First-principles data

| compound | case | theory | remark | result |
|---|---|---|---|---|
| an SnS-type monolayer of GeS | at +4% strain along the armchair axis with the other axis held, relaxed from a polar start | HSE06 on r2SCAN+rVV10 geometries | not checked against measurements | computed energy band gap 2.50 eV |
| m-phase HfO2 (P21/c) with a cerium content of 6.25% of all cations | clamped to the polar phase's (001) plane at -2% biaxial strain, in its own lowest orientation, one quasi-random Hf30Ce2O64 cell | HSE06 on r2SCAN+rVV10 geometries | not checked against measurements | computed energy band gap (counting any defect levels) 4.32 eV |
| tetragonal P42/nmc phase of ZrO2 with Y on 6.25% of the cation sublattice, 1.56% of O sites vacant for charge compensation and a further 3.12% vacant without compensation | stress-free, one quasi-random Zr30Y2O61 cell | r2SCAN | not checked against measurements | computed energy band gap (counting any defect levels) 1.37 eV |
| sphalerite-type Ga0.75Sc0.25N with B occupying 4.17% of the cation sublattice | stress-free, one quasi-random Ga34Sc12B2N48 cell | HSE06 on r2SCAN+rVV10 geometries | this method missed its lab check | computed energy band gap (counting any defect levels) 3.70 eV |
| wurtzite Al0.75Sc0.25N with Mg on 4.17% of the cation sites and O on 4.17% of the anion sites | stress-free, one quasi-random Al34Sc12Mg2N46O2 cell, uniform polarization reversal through the layered hexagonal structure | HSE06 on r2SCAN+rVV10 geometries | - | computed energy band gap (at the transition state) 3.11 eV |
| layer-ordered wurtzite AlN with B on 8.33% of cation sites, all in every second (0001) cation layer | stress-free, Al44B4N48 cell | HSE06 on r2SCAN+rVV10 geometries | this method missed its lab check | computed energy band gap (counting any defect levels) 5.70 eV |
| polar Pca2₁ phase of HfO2 doped with N on 3.12% of anion sites and compensated by vacancies on 1.56% of O sites | (111) film at +2% biaxial strain, Hf32O61N2 cell | HSE06 on r2SCAN+rVV10 geometries | not checked against measurements | computed energy band gap (counting any defect levels) 4.77 eV |
| perovskite-phase SrTiO3 with Ca occupying 4 of the Sr sites in 8 formula units | one quasi-random cell, (001) film at 0% biaxial strain, space group Pm | LDA | not checked against measurements; for one orientation of the dopants | computed energy band gap 2.08 eV |
| rutile cell of 8 TiO2 formula units in which 2 Y and 1 Mo occupy Ti sites | lowest arrangement found, stress-free, space group Imm2 | r2SCAN+rVV10 | not checked against measurements | computed energy band gap 2.77 eV |
| polar orthorhombic (Pca21) HfO2 with Sr on 3.12% of the cation sites and compensating vacancies on 1.56% of the O sites | (111) film at +2% biaxial strain, one quasi-random Hf31SrO63 cell, uniform polarization reversal with oxygen crossing the cation planes, through Pbcm | HSE06 on r2SCAN+rVV10 geometries | - | computed energy band gap (at the transition state) 5.05 eV |
| polar orthorhombic (Pca21) ZrO2 with Sr on 3.12% of the cation sites and compensating vacancies on 1.56% of the O sites | (001) film at +3% biaxial strain, one quasi-random Zr31SrO63 cell, uniform polarization reversal with oxygen crossing the cation planes, through Pbcm | HSE06 on r2SCAN+rVV10 geometries | - | computed energy band gap (at the transition state) 4.33 eV |
| polar orthorhombic (Pca21) ZrO2 with Sn on 18.8% of the cation sites | stress-free, one quasi-random Zr26Sn6O64 cell | HSE06 | not checked against measurements | computed energy band gap (counting any defect levels) 5.36 eV |